DFT results

[vdW-DF3-opt2] MgY2S3 [I4/mmm], (110) surface, 10.7 Å film: density of electronic states g(E) within roughly 0.2 eV on either side of the Fermi level = 0.373 states/eV per atom